Computed values

magnesium diarsenate (space group Cm, no. 8) by r2SCAN+rVV10 => compression modulus 90 GPa